Computed values

Formula	Space group	System	Method	Remark	Result
Ga₂O₃ in the amorphous phase	-	O atom (bonded to 3 Ga; 3.70 Å from the defect) at an O vacancy (charge 0; the missing O was bonded to 3 Ga; nearest metals Ga at 1.4 Å, Ga at 1.8 Å, Ga at 2.2 Å, Ga at 2.8 Å and Ga at 3.0 Å)	LAK on r2SCAN geometries	such values missed their lab check; a learned potential made the glass; the sign means little, as η is near 1	¹⁷O C_Q -4.18 MHz
alpha-cristobalite SiO₂ (101) surface, single silanol coverage 4.9 /nm²	-	reaction O-GeH3* + O3 → O-GeH2(OOOH)* (oxidant's insertion; following O-H* + Ge2H6 → O-GeH3* + GeH4; the grafted Ge is bonded to one O of the surface; GeH3 = germyl), 1.63 nm² cell	r2SCAN+rVV10	-	Ge–O distance for the bond formed in the reaction, in the product 1.82 Å; H–O distance for the bond formed in the reaction, in the product 0.97 Å
gas-phase formation of SiH(NH₂)₃ and HCl from SiHCl(NH₂)₂ and NH₃ by protonolysis	-	-	PW6B95-D3(BJ)//ωB97X-D3(BJ)	-	heat of reaction ΔH at 298 K 46.1 kJ/mol
o-HfO₂	Pca2₁	zirconium–oxygen defect pair (Zr_Hf–Oᵢ), charge +1, spin 1/2, about C1 symmetry, nucleus: O with 3 Hf at 2.12 to 2.21 Å and 1 Zr at 2.30 Å, 2.55 Å from the atom with the most spin	DFT-HSE06	this charge is never the stable one; the electron may be partly the host's own	¹⁷O isotropic hyperfine coupling constant -3.77 MHz; electron–nuclear dipolar coupling constant T for ¹⁷O (A∥ = A_iso + 2T) -2.82 MHz; ¹⁷O NQCC -1.22 MHz; electric field gradient asymmetry parameter 0.52; N↑ − N↓ in the atom's Voronoi cell 0.014 electrons; s-projected spin magnetization within the atom's PAW sphere 0.001 electrons
diamond cubic Si	Fd-3m	Ga on Si's site next to In on Si's site, net spin 0 μB at charge 0 and 1 μB at charge -1	HISS + one-dimensional multiphonon theory with HSE06 coupling	from an extrapolated curve; such values missed their lab check badly, and real capture can be far faster	electron capture cross section by direct multiphonon emission at 300 K for the defect in charge state 0 5.7e-17 cm²
substitutional La_Ti in the a-HfO₂-based stack between TiN(001) electrodes, O excess 5.2 nm⁻²	-	1.2 Å from the electrode's outer plane at interface 1, at a site bonded to 5 N + 1 O, 8.6×10¹³ per cm²	DFT-r2SCAN	one site in one model; includes a wider rearrangement of the stack; only its sign was checked against measurements	electron barrier shift (positive for an increase in effective work function) 0.13 eV
AlN	-	germanium–oxygen defect pair (GeAl–ON), charge +1, spin 1/2, about Cs symmetry	DD-PBE0 on HSE06 geometries	this charge is never the stable one	total net spin on aluminum atoms 0.07 electrons; total net spin on germanium atoms 0.43 electrons; total net spin on nitrogen atoms 0.33 electrons; total net spin on oxygen atoms 0.17 electrons
surface step BHOC(CF₃)(CHC(CF₃)(O))* → BOC(CF₃)(CHC(CF₃)(O))* + H* on the Ir(100) surface	-	-	r2SCAN+rVV10//rev-vdW-DF2	the same calculation in rev-vdW-DF2 missed its lab check; the saddle is mainly another motion than the bond's breaking	reaction barrier measured from the adsorbed reactant 0.09 eV
GaN	-	silicon–vacancy defect pair (SiGa–VGa), charge -1, C1 symmetry, local vibrational mode: the 5th highest of 6 found about its light atoms, in a phonon gap	DFT-r2SCAN	its lab check passed, but had no case like this; the defect has a further local mode, which wasn't calculated	harmonic frequency ω 410 1/cm; harmonic LVM frequency ω with ³⁰Si instead of ²⁸Si as the defect Si atom 404 1/cm
ordered Hf₀.₅Zr₀.₅O₂	Pc	vacancy–hydrogen defect pair (V_O–Hᵢ), on the O site with 1 Hf + 2 Zr neighbours at a mean 2.11 Å, net spin 0 μB at charge -1 and 1 μB at charge -2, in a metastable form at charge -1	DFT-r2SCAN	the host also self-traps holes; such values missed their lab check	emission linewidth at 0 K for hole capture by the -2 charge state 0.47 eV
amorphous In-Ga-Zn oxide (In:Ga:Zn = 2:1:3)	-	O atom (bonded to 2 In and 2 Zn; 3.86 Å from the defect) at interstitial H (charge -1; as a hydroxyl; nearest metals Zn at 2.4 Å, Ga at 2.4 Å, Zn at 2.4 Å, Zn at 2.7 Å and Ga at 3.1 Å)	LAK on r2SCAN geometries	such values missed their lab check; a learned potential made the glass; it may ionize in a larger cell; metals trap two of the electrons, and in HSE06 such forms are almost never as stable as charge +1	¹⁷O C_Q 2.43 MHz
a Ge dangling bond (backed by two Si and one Ge) near the interface of SiO2 on relaxed Si0.5Ge0.5(001)	-	0.5 Å into the Si0.5Ge0.5 from interface 2, total charge 0, reaction: Ge-H + HF → Ge-F + H2	r2SCAN+rVV10	one path at one site in one model; the products have a lower arrangement; not checked against measurements	activation energy for the reverse reaction, Ea,r 1.04 eV; reaction energy, ΔE 0.42 eV
the aqueous equilibrium [Fe(C10H12N2O8)(H2O)]⁻ ⇌ [Fe(C10H12N2O8)(OH)]²⁻ + H⁺	-	ligand, in any protonation state: ethylenediaminetetraacetate	PBE0-D3(BJ)/SMD//B3LYP-D4 with no outer waters and a literature proton hydration energy	the same calculation in ωB97M-V/SMD missed its lab check; the method's mean absolute error on like measurements is 4.1 log units	−log Ka at 25 °C 14.2
rutile TiO₂	-	aluminum–magnesium defect pair (AlTi–MgTi), charge -3, atom: Al with 6 O at 1.87 to 1.95 Å, part of the defect	PBEsol ΔSCF on r2SCAN geometries	such values missed their lab check, which had only other elements	Al 2p XPS chemical shift vs. Al on the Ti site (q = -1) -0.10 eV
a Si dangling bond (backed by three O) with added NH2 near the interface of SiO2 on Si0.75Ge0.25(110) strained to Si	-	4.3 Å into the amorphous SiO2 from interface 2	DFT-HSE06	one site in one model; the site was built around H, so may be tight; a lower structure may be missing; not checked against measurements	ΔE_rxn for passivation against N₂ and H₂ molecules at a mid-gap EF of Si₀.₇₅Ge₀.₂₅ (negative exothermic) -3.32 eV; passivation energy E_pass (NH₃ in, 1/2 H₂ out, negative = exothermic) at midgap Fermi level of Si₀.₇₅Ge₀.₂₅ -2.21 eV
(0001)-oriented α-Al₂O₃ with a hydroxylated surface (15.3 bridging OH sites/nm²)	-	band of the symmetric Si-O stretch of O bonded to C and Si (the lower in wavenumber of 2 such; one mode per cell) at the reacting site after the step O-H* + SiPh(OMe)3 → O-SiPh(OMe)2* + MeOH, 1.4 nm² cell	DFT-PBEsol	not checked against measurements; the product may have lower forms	infrared intensity per cell for polarization perpendicular to the surface 0.6 km/mol
hydroxyl-covered hexagonal La₂O₃(0001) bearing 10.0 OH groups per square nanometer	-	O atom (in C4H13N2OTi; bonded to H and Ti; accepting an H bond from O) of the adsorbed product of the step O-Ti(NMe2)3* + H2O → O-Ti(NMe2)2(OH)* + HNMe2 (earlier: Ti(NMe2)4 binds at O-H and loses NMe2 as HNMe2), coverage 0.83 per nm²	r2SCAN ΔSCF on r2SCAN+rVV10 geometries	not checked against measurements; one of several forms of this termination; the surface is metastable, as it has a lower form; the product may have lower forms; a little less sure, as it converged slowly	ΔBE(O 1s) vs. gas-phase H₂O (reference O bonded to 2 H) -4.99 eV; O 1s core-level shift minus its initial-state part, relative to O bonded to 2 H in gas-phase H₂O -3.28 eV
In-Ga-Zn oxide (amorphous, 2:3:1 metal atomic ratio)	-	In atom (bonded to 6 O; 3.69 Å from the defect) at interstitial H (charge -1; as a hydroxyl; nearest metals Zn at 2.2 Å, In at 2.4 Å, In at 2.6 Å, In at 2.8 Å and Ga at 3.3 Å)	DFT-r2SCAN	not checked against measurements; a learned potential made the glass; metals trap two of the electrons, and in HSE06 such forms are almost never as stable as charge +1; without the cell's charged background, about 0.2 eV higher per unit of positive charge; with the core hole its sign may differ	initial-state indium 1s core-electron binding energy minus its mean value in the film without defects -0.17 eV; initial-state In 1s core-level shift (CLS) from the same atom's binding energy in the pristine structure -0.16 eV
4H-SiC	P63mc	As on Si's site next to Si on C's site, 4H polytype, charge -1, on the C site with 4 Si at 1.88 to 1.90 Å and the Si site with 4 C at 1.88 to 1.89 Å, atom: As with 3 C at 2.06 to 2.07 Å and 1 Si at 2.23 Å, part of the defect	HSE06 ΔSCF on r2SCAN geometries	such values missed their lab check	As 3d XPS chemical shift vs. As on the Si site (q = +1) -2.87 eV
amorphous In-Ga-O with In:Ga = 1:5	-	Ga atom (bonded to 4 O; 3.38 Å from the defect) at an O vacancy holding one H (charge -1; as H on metal; the missing O was bonded to 1 In and 2 Ga; nearest metals Ga at 1.4 Å, Ga at 1.6 Å, In at 2.4 Å, Ga at 2.9 Å and Ga at 3.4 Å)	DFT-r2SCAN	such values missed their lab check; a learned potential made the glass; metals trap two of the electrons, and in HSE06 such forms are almost never as stable as charge +1	⁷¹Ga quadrupolar coupling constant C_Q 11.6 MHz; quadrupolar asymmetry parameter ηQ 0.36
Si₀.₅Ge₀.₅(100)(2×1) with two H per dimer (one on each atom)	-	etch step (*GeH)(*Si)2Si(OH) + H2O(g) + H2O(g) → (*GeH)(*Si)Si(OH)2 + *SiH + H2O(g) (H2O breaking the Si-Si back bond, with a second H2O as the proton's relay), at the Si that starts bonded to O at 1.66, Si at 2.35, Si at 2.36 and Ge at 2.47 Å, whose 2.36 Å bond breaks, 1.22 nm² cell	HSE06-D3(BJ)//r2SCAN+rVV10	not checked against measurements; one random arrangement of the alloy	energy change on co-adsorbing the two unreacted molecules (negative means bound) -0.90 eV; reaction energy ΔEr (free reactants → free products) -0.31 eV; final-state energy relative to the separated reactants (products still adsorbed) -0.68 eV; energy required to desorb the volatile reaction product 0.37 eV
bare Ni(111)	-	ordered monolayer of the carboxylic acid C12H25NO2 (R-COOH → RCOO* + ½ H2, R = 11-aminoundecyl), 4.81 molecules per nm², 1 per cell	r2SCAN+rVV10 on rev-vdW-DF2 geometries	this kind of calculation missed its lab check; such changes were mostly too negative	work function shift relative to the uncoated surface -2.30 eV
clean Mo(110) surface	-	O atom (bonded to C, and to 3 Mo of the surface) of intact adsorbed Ru(acac)3, coverage 0.65 per nm²	r2SCAN+rVV10	partly dissociated, with a bond stretched by over 18%; at best metastable, as a reacted form is lower	internuclear distance of the oxygen-carbon bond 1.40 Å; shortest O–Mo bond length to the surface 2.09 Å; length of the longest bond from oxygen to surface molybdenum 2.23 Å; height relative to the topmost heavy atom of the surface before adsorption 1.4 Å
tellurobismuthite (Bi₂Te₃)	-	selenium substituting for tellurium (SeTe), on the 3a site with 6 Bi neighbours at a mean 3.27 Å, in the growth that favours it most, with chemical potentials relative to the elements of -0.82 eV for Se and -0.45 eV for Te	r2SCAN+rVV10 with HSE06 band edges	the defect may not keep this charge in a larger cell; not checked against measurements	formation energy at the VBM for charge state -2 2.62 eV